Calculated properties

Q: What does rev-vdW-DF2 give for the reaction Ni(tmeda)* → Ni(CH3N(CH3)CH2CHN(CH3)CH3)* + H* on Ni(111) (tmeda: tetramethylethylenediamine) (remark: the barrier may be too low, as DFT didn't follow the whole path)?
A: The C-H separation at the saddle point for the dissociating bond is 1.59 Å, the imaginary frequency of the transition state (magnitude, rigid slab) is 806 cm^-1, the net charge on the adsorbate at the saddle point (Bader partitioning) is 0.30 e and the ZPE(TS) − ZPE(reactant state) is -0.18 eV.

Task: estimate the transition-state theory on r2SCAN+rVV10 result for tricarbonyl(trimethylenemethane)ruthenium adsorbed on a full inhibitor layer of bis(dimethylamino)dimethylsilane (bound by SiMe2(NMe2)2 + H* → SiC4H12N* + C2H7N; 2.0 per nm²), less one molecule per cell, on amorphous TiO2 with 4.1 OH per 100 Å² of surface (1.46 nm² cell, gas at 10 Pa) (remark: not checked against measurements; one patch of a glass that a learned potential made; with estimated vibrations).
Answer: log10 θeq of the intact molecule at 250 °C, neglecting reactions -6.9